Relaxed structures from a DFT study of Mg on Al's site at the As core of the 90° Shockley partial in AlAs (F-43m)

They can include metastable forms and reference structures, such as a clean host or a free molecule. Learned potentials proposed many of the starting structures, and made any amorphous part.

The defect in the dipole's cell (Al287As288Mg, charge -1), relaxed in r2SCAN:
576
Lattice="19.6482 -19.728 0.0167 22.0094 19.728 -0.0284 0 0 16.0645" pbc="T T T"
Al 22.732 -16.022 0.012
As 15.678 -13.556 0.01
As 22.633 -13.561 0.007
Al 18.005 -12.734 0.01
As 17.976 -10.272 0.008
As 10.998 -10.246 0.023
Al 20.299 -9.454 0.006
As 20.334 -6.996 0.006
As 27.23 -7.003 0.004
Al 22.653 -6.172 0.004
Al 29.536 -6.207 0.023
Al 8.611 -6.12 0.017
As 8.517 -3.664 0.018
As 22.771 -3.72 0.001
As 29.591 -3.744 0.018
Al 3.813 -2.86 0.009
Al 18.213 -2.87 0.001
Al 25.08 -2.868 -0.005
As 18.579 -0.428 -0.005
Al 1.098 0.419 0.013
Al 7.93 0.404 0.038
As 35.469 2.835 0.011
As 21.208 2.871 -0.003
Al 23.545 3.704 -0.002
Al 37.792 3.709 -0.014
Al 16.693 3.752 0
As 16.759 6.194 0.008
As 23.644 6.169 0.002
As 30.676 6.157 0.04
Al 19.056 6.997 0.002
Al 25.973 6.996 0.008
Al 33 6.997 0.006
As 12.157 9.415 -0.009
As 19.07 9.451 0.007
As 26.001 9.462 0.002
Al 14.458 10.212 0.029
Al 21.37 10.281 -0.003
Al 28.328 10.286 0.012
As 21.324 12.742 -0.008
As 28.299 12.752 -0.006
Al 16.718 13.48 -0.003
Al 23.63 13.571 -0.011
As 23.511 16.03 -0.024
Al 18.88 16.829 -0.023
As 3.435 -0.414 0.071
Al 30.627 3.679 0.104
As 14.429 12.659 0.074
Al 31.904 -3.018 0.226
Al 13.977 0.612 0.251
As 32.46 -0.609 0.737
Al 11.652 0.604 1.36
As 34.767 -0.618 1.744
As 12.259 -3.573 1.859
Al 24.355 0.407 1.924
As 10.97 2.93 1.921
As 16.975 -16.842 2.012
Al 19.288 -16.013 2.017
As 19.173 -13.557 2.016
As 26.066 -13.526 1.991
Al 14.477 -12.76 2.021
Al 21.486 -12.736 2.014
As 14.477 -10.276 2.014
As 21.453 -10.278 2.012
As 28.338 -10.28 1.997
Al 30.653 -9.527 2.009
Al 9.83 -9.39 2.036
Al 16.813 -9.447 2.018
Al 23.761 -9.447 2.012
As 30.641 -7.094 2.014
As 16.856 -6.979 2.022
As 23.792 -6.993 2.01
As 9.843 -6.898 2.024
Al 19.194 -6.161 2.016
Al 26.102 -6.177 2.009
Al 12.194 -6.056 1.953
As 5.03 -3.665 2.026
As 19.327 -3.7 2.022
As 26.2 -3.723 1.997
Al 35.141 -3.048 2.013
Al 21.667 -2.861 2.007
Al 28.51 -2.912 2.034
Al 14.704 -2.816 1.987
As 28.858 -0.49 1.98
As 21.998 -0.412 2.004
Al 17.547 0.405 2.034
Al 39.319 0.433 1.969
As 4.226 2.871 1.999
As 17.775 2.866 2.008
As 24.714 2.868 1.994
Al 34.18 3.584 2.022
Al 20.08 3.699 2.009
Al 27.084 3.709 1.99
Al 6.49 3.755 1.963
Al 13.238 3.79 1.971
As 34.15 6.086 2.003
As 13.299 6.225 2.006
As 20.185 6.161 2.01
As 27.138 6.181 2.026
Al 8.716 7.008 1.957
Al 15.608 6.981 2.015
Al 22.496 6.996 2.009
Al 29.488 6.975 2.05
As 15.615 9.426 2.031
As 22.525 9.461 2.008
As 29.517 9.462 2.023
Al 17.91 10.249 2.015
Al 24.841 10.295 2.009
As 17.868 12.703 2.015
As 24.81 12.761 2.001
Al 20.157 13.546 2.001
Al 27.132 13.599 2.005
As 20.037 16.006 1.985
Al 22.323 16.851 1.982
As 21.987 19.306 1.984
Al 32.929 -6.308 2.122
Al 7.357 -2.788 2.059
As 15.271 -0.423 2.064
Al 4.643 0.425 2.054
As 31.76 2.777 2.149
As 7.022 -0.34 2.179
As 32.884 -3.872 2.261
Al 31.054 0.394 2.489
As 11.795 -0.388 3.676
Al 11.203 -2.758 3.929
As 38.113 -0.423 3.916
Al 27.72 0.396 3.896
Al 35.732 0.416 3.878
As 20.441 -16.85 4.023
Al 22.744 -16.023 4.027
As 15.678 -13.564 4.023
As 22.63 -13.568 4.022
Al 18.005 -12.739 4.022
Al 24.929 -12.744 4.015
As 10.992 -10.272 4.035
As 17.982 -10.277 4.021
As 24.885 -10.293 4.017
Al 20.304 -9.454 4.019
Al 27.189 -9.498 4.01
Al 13.316 -9.399 4.014
As 27.186 -7.061 4.016
As 20.346 -6.994 4.018
As 13.338 -6.909 3.994
Al 29.503 -6.351 4.029
Al 22.663 -6.16 4.014
Al 15.698 -6.122 4.028
Al 8.685 -6.001 4.035
As 29.49 -3.939 4.015
As 36.282 -3.775 4.042
As 15.801 -3.657 4.038
As 22.791 -3.703 4.011
As 8.714 -3.486 4.039
Al 3.792 -2.87 4.024
Al 18.185 -2.854 4.027
Al 25.112 -2.875 4
As 3.441 -0.418 4.016
As 25.402 -0.42 3.977
Al 1.122 0.424 3.997
Al 14.093 0.389 4.039
Al 20.909 0.42 4.036
As 28.213 2.837 4.032
As 14.328 2.86 3.965
As 21.218 2.874 4.015
As 35.45 2.86 4.005
As 7.564 3.013 3.997
Al 16.628 3.681 4.007
Al 23.554 3.704 3.996
Al 37.79 3.701 3.986
Al 9.867 3.781 3.95
As 16.727 6.141 4.02
As 9.859 6.227 3.96
As 23.654 6.174 4.014
Al 12.158 7.009 4.007
Al 19.03 6.967 4.015
Al 25.978 7.019 4.022
Al 32.988 6.963 4.017
As 12.151 9.446 4.016
As 19.057 9.425 4.018
As 26.021 9.491 4.019
Al 14.465 10.201 4.045
Al 21.358 10.266 4.015
Al 28.355 10.329 4.023
As 21.316 12.728 4.008
As 28.36 12.816 4.009
Al 16.72 13.495 4.03
Al 23.62 13.561 4.005
As 23.497 16.019 3.992
Al 18.877 16.851 3.982
As 18.569 -0.412 4.088
Al 30.617 3.622 4.144
As 30.648 6.111 4.08
As 14.448 12.637 4.086
Al 31.693 -3.047 4.27
Al 8.045 0.614 4.272
As 31.197 -0.63 4.823
Al 10.366 0.602 5.383
As 28.885 -0.62 5.796
As 34.814 -0.482 5.922
Al 39.298 0.422 5.934
As 10.981 2.934 5.937
As 16.956 -16.851 6.024
Al 19.277 -16.024 6.03
As 19.166 -13.564 6.033
As 26.063 -13.526 6.038
Al 14.512 -12.721 6.031
Al 21.48 -12.744 6.031
As 14.492 -10.25 6.019
As 21.445 -10.284 6.03
As 28.34 -10.282 6.019
Al 23.753 -9.457 6.023
Al 30.651 -9.515 6.045
Al 9.829 -9.4 6.042
Al 16.828 -9.438 6.027
As 16.871 -6.977 6.022
As 23.777 -7.004 6.026
As 9.841 -6.907 6.039
Al 19.207 -6.159 6.026
Al 26.088 -6.212 6.025
Al 12.19 -6.059 6.023
As 26.16 -3.762 6.023
As 5.006 -3.697 6.024
As 19.343 -3.702 6.022
As 12.248 -3.572 6.024
Al 28.472 -3.04 6.007
Al 21.684 -2.865 6.022
Al 35.125 -2.948 6.033
Al 7.32 -2.805 6.03
As 22.04 -0.418 6.03
Al 24.362 0.436 6.003
As 4.216 2.876 6.025
As 17.75 2.863 6.022
As 24.685 2.888 6.022
Al 13.27 3.72 5.981
Al 20.068 3.691 6.017
Al 27.04 3.704 6.014
Al 6.49 3.754 6.031
As 13.294 6.172 6
As 20.175 6.155 6.024
As 27.133 6.173 6.031
As 34.196 6.163 6.025
Al 8.718 7.002 5.981
Al 15.597 6.964 6.029
Al 22.489 6.986 6.02
As 15.612 9.411 6.049
As 22.52 9.451 6.022
As 29.511 9.468 6.036
Al 17.91 10.233 6.026
Al 24.834 10.285 6.024
As 17.878 12.684 6.025
As 24.798 12.746 6.014
Al 20.158 13.551 6.014
Al 27.119 13.576 6.011
As 20.038 16.015 5.993
Al 22.325 16.86 5.997
As 22.002 19.318 5.972
As 30.646 -7.079 6.056
Al 32.945 -6.309 6.107
Al 14.664 -2.795 6.065
As 6.747 -0.408 6.103
Al 4.474 0.415 6.063
Al 17.375 0.416 6.078
Al 34.271 3.696 6.05
Al 29.475 6.987 6.063
As 32.913 -3.87 6.188
As 14.989 -0.349 6.188
As 31.944 2.833 6.172
Al 32.6 0.452 6.49
As 10.219 -0.406 7.681
Al 10.836 -2.785 7.937
Al 27.95 0.42 7.909
Al 35.962 0.396 7.887
As 20.431 -16.852 8.041
Al 22.732 -16.022 8.044
As 15.679 -13.556 8.043
As 22.633 -13.561 8.04
Al 18.007 -12.732 8.043
Al 24.923 -12.701 8.032
As 17.98 -10.268 8.04
As 24.899 -10.252 8.033
Al 27.211 -9.458 8.026
Al 13.325 -9.425 8.032
Al 20.304 -9.448 8.039
As 13.368 -6.952 8.009
As 20.344 -6.986 8.039
As 27.231 -7.005 8.036
Al 22.665 -6.158 8.037
Al 8.61 -6.122 8.05
Al 15.72 -6.147 8.033
As 29.608 -3.76 8.05
As 36.282 -3.802 8.018
As 15.854 -3.691 8.028
As 22.798 -3.695 8.035
Al 3.812 -2.86 8.042
Al 18.216 -2.869 8.035
Al 25.125 -2.862 8.027
As 18.586 -0.427 8.029
As 25.563 -0.415 7.959
As 38.266 -0.435 7.974
Al 1.098 0.419 8.045
Al 20.908 0.421 8.019
As 35.473 2.831 8.041
As 7.628 2.877 8.011
As 21.202 2.875 8.03
As 28.244 2.865 8.008
As 14.407 3.011 8.017
Al 23.534 3.71 8.03
Al 37.796 3.709 8.018
Al 9.884 3.763 7.952
Al 16.692 3.754 8.033
As 9.855 6.206 7.983
As 16.757 6.196 8.04
As 23.639 6.172 8.034
Al 12.164 6.971 8.011
Al 19.054 7 8.034
Al 25.969 6.989 8.04
Al 32.988 6.974 8.036
As 12.16 9.408 8.021
As 19.068 9.452 8.039
As 26 9.456 8.035
Al 21.368 10.281 8.03
Al 28.327 10.282 8.045
As 21.323 12.743 8.024
As 28.298 12.748 8.027
Al 16.722 13.477 8.027
Al 23.628 13.574 8.021
As 23.509 16.032 8.008
Al 18.885 16.828 8.007
As 10.99 -10.263 8.055
Al 29.543 -6.225 8.055
As 8.516 -3.666 8.05
As 3.434 -0.414 8.103
Al 7.928 0.403 8.07
Al 30.635 3.636 8.128
As 30.651 6.121 8.07
Al 14.461 10.204 8.058
As 14.436 12.649 8.099
Al 31.924 -3.03 8.251
Al 13.973 0.613 8.283
As 32.491 -0.622 8.76
Al 11.649 0.605 9.392
As 34.784 -0.623 9.784
As 12.258 -3.575 9.89
As 16.976 -16.842 10.045
Al 19.289 -16.013 10.05
As 19.174 -13.556 10.048
As 26.065 -13.527 10.023
Al 21.487 -12.735 10.046
As 14.477 -10.276 10.047
As 21.454 -10.276 10.044
As 28.338 -10.282 10.03
Al 30.656 -9.538 10.04
Al 16.814 -9.446 10.05
Al 23.762 -9.446 10.044
As 30.649 -7.108 10.043
As 23.794 -6.99 10.043
Al 19.198 -6.158 10.049
Al 26.105 -6.181 10.041
Al 12.192 -6.059 9.985
As 26.204 -3.72 10.038
Al 35.157 -3.055 10.045
Al 21.679 -2.859 10.042
Al 14.702 -2.817 10.017
As 28.86 -0.475 9.954
As 22.031 -0.409 10.024
Al 24.391 0.424 9.985
Al 39.318 0.433 10.001
As 4.225 2.871 10.031
As 10.969 2.931 9.954
As 17.774 2.868 10.041
As 24.702 2.878 10.03
Al 20.078 3.703 10.044
Al 27.07 3.678 10.047
Al 6.49 3.754 9.995
Al 13.238 3.789 10.004
As 34.149 6.085 10.036
As 13.299 6.225 10.039
As 20.182 6.163 10.043
As 27.143 6.153 10.044
Al 8.716 7.007 9.99
Al 15.607 6.981 10.049
Al 22.492 6.996 10.045
As 22.523 9.461 10.04
Al 17.909 10.249 10.048
Al 24.838 10.298 10.038
As 17.868 12.703 10.048
As 24.808 12.762 10.031
Al 20.156 13.546 10.034
Al 27.13 13.598 10.036
As 20.037 16.006 10.019
Al 22.322 16.852 10.015
As 21.987 19.306 10.017
Al 14.477 -12.759 10.052
Al 9.828 -9.397 10.068
As 16.859 -6.977 10.054
As 9.841 -6.903 10.056
Al 32.939 -6.327 10.147
As 5.029 -3.666 10.058
As 19.336 -3.696 10.053
Al 28.516 -2.936 10.051
Al 7.356 -2.789 10.092
As 15.268 -0.423 10.093
Al 4.642 0.425 10.087
Al 17.542 0.407 10.063
Al 34.192 3.586 10.052
Al 29.487 6.963 10.086
As 15.614 9.425 10.065
As 29.515 9.452 10.054
As 7.021 -0.341 10.211
As 31.764 2.788 10.181
As 32.906 -3.895 10.276
Al 31.093 0.409 10.474
As 11.794 -0.388 11.707
Al 27.741 0.385 11.939
Al 35.736 0.415 11.922
Al 24.929 -12.743 12.047
As 24.886 -10.292 12.049
Al 27.19 -9.496 12.042
Al 13.316 -9.4 12.047
As 27.189 -7.059 12.049
As 13.337 -6.909 12.026
As 29.509 -3.944 12.029
As 22.795 -3.701 12.047
Al 25.118 -2.873 12.049
Al 11.202 -2.758 11.96
As 3.441 -0.418 12.049
As 25.418 -0.419 12.03
As 38.115 -0.424 11.951
Al 1.121 0.424 12.03
As 14.328 2.861 11.998
As 21.219 2.875 12.047
As 35.449 2.859 12.04
As 7.564 3.013 12.03
Al 16.628 3.682 12.041
Al 37.79 3.701 12.019
Al 9.866 3.782 11.983
As 9.859 6.227 11.993
As 23.655 6.172 12.046
Al 12.158 7.009 12.042
Al 25.979 7.017 12.043
As 26.022 9.489 12.04
Al 21.357 10.267 12.049
As 21.315 12.728 12.042
As 28.36 12.815 12.039
Al 23.62 13.561 12.038
As 23.495 16.019 12.025
Al 18.878 16.849 12.017
As 20.441 -16.85 12.056
Al 22.743 -16.023 12.059
As 15.678 -13.565 12.054
As 22.63 -13.567 12.054
Al 18.005 -12.738 12.054
As 10.992 -10.273 12.068
As 17.982 -10.276 12.053
Al 20.305 -9.453 12.052
As 20.348 -6.993 12.051
Al 29.508 -6.355 12.051
Al 22.666 -6.159 12.05
Al 15.698 -6.122 12.059
Al 8.684 -6.002 12.066
As 36.283 -3.777 12.081
As 15.801 -3.656 12.067
As 8.713 -3.486 12.07
Al 3.791 -2.87 12.057
Al 18.185 -2.853 12.055
As 18.57 -0.411 12.109
Al 14.092 0.389 12.07
Al 20.91 0.421 12.055
As 28.212 2.832 12.076
Al 23.556 3.702 12.053
As 16.726 6.142 12.054
As 30.648 6.108 12.116
Al 19.03 6.968 12.051
Al 32.988 6.961 12.053
As 12.151 9.445 12.052
As 19.056 9.426 12.052
Al 14.465 10.201 12.081
Al 28.355 10.328 12.053
As 14.448 12.636 12.123
Al 16.72 13.494 12.065
Al 30.613 3.619 12.186
Al 31.723 -3.07 12.272
Al 8.045 0.614 12.304
As 31.253 -0.652 12.754
Al 10.367 0.602 13.414
As 29.004 -0.631 13.747
Al 28.491 -3.013 14.011
As 34.814 -0.48 13.965
As 22.015 -0.42 14.048
Al 39.297 0.422 13.969
As 10.981 2.934 13.969
Al 13.27 3.721 14.014
As 13.293 6.173 14.035
As 27.13 6.197 14.05
Al 8.718 7.004 14.013
As 24.8 12.744 14.044
Al 20.157 13.551 14.048
Al 27.12 13.576 14.042
As 20.036 16.016 14.029
Al 22.324 16.859 14.031
As 22.001 19.318 14.006
As 16.954 -16.851 14.057
Al 19.276 -16.024 14.062
As 19.165 -13.564 14.065
As 26.063 -13.525 14.07
Al 14.51 -12.722 14.063
Al 21.48 -12.743 14.063
As 14.492 -10.251 14.051
As 21.446 -10.284 14.062
As 28.339 -10.279 14.051
Al 23.754 -9.455 14.055
Al 30.649 -9.507 14.078
Al 9.831 -9.395 14.074
Al 16.827 -9.439 14.059
As 30.641 -7.071 14.089
As 16.868 -6.978 14.053
As 23.782 -7.002 14.059
As 9.842 -6.903 14.07
Al 32.941 -6.302 14.143
Al 19.204 -6.161 14.057
Al 26.094 -6.2 14.058
Al 12.191 -6.057 14.054
As 26.175 -3.752 14.063
As 5.006 -3.697 14.056
As 19.336 -3.705 14.051
As 12.249 -3.57 14.055
Al 21.675 -2.867 14.054
Al 35.121 -2.946 14.069
Al 7.321 -2.805 14.062
Al 14.664 -2.794 14.095
As 6.747 -0.407 14.135
Al 4.474 0.415 14.095
Al 17.378 0.415 14.106
Al 24.341 0.416 14.067
As 4.216 2.876 14.057
As 17.751 2.862 14.053
As 24.703 2.876 14.062
Al 20.07 3.688 14.052
Al 27.06 3.731 14.079
Al 34.262 3.692 14.083
Al 6.49 3.755 14.063
As 20.178 6.153 14.056
As 34.197 6.162 14.059
Al 15.597 6.965 14.064
Al 22.493 6.985 14.054
Al 29.477 6.995 14.1
As 15.611 9.413 14.086
As 22.521 9.45 14.054
As 29.513 9.475 14.067
Al 17.91 10.233 14.061
Al 24.837 10.282 14.052
As 17.877 12.685 14.061
As 32.907 -3.864 14.227
As 14.991 -0.349 14.218
As 31.935 2.831 14.209
Al 32.581 0.442 14.497
As 10.22 -0.404 15.714
Al 35.959 0.401 15.923
Mg 27.931 0.454 15.894
As 13.371 -6.946 16.041
Al 10.838 -2.783 15.969
As 25.476 -0.469 16.006
As 38.263 -0.434 16.009
Al 20.901 0.417 16.049
As 7.628 2.878 16.043
As 14.408 3.01 16.049
Al 9.885 3.764 15.984
As 9.855 6.207 16.015
Al 12.163 6.976 16.044
As 20.431 -16.852 16.073
Al 24.923 -12.7 16.064
As 24.899 -10.252 16.065
Al 27.21 -9.455 16.058
Al 13.331 -9.417 16.065
Al 15.721 -6.144 16.065
As 36.275 -3.8 16.056
As 15.852 -3.69 16.06
As 28.278 2.976 16.052
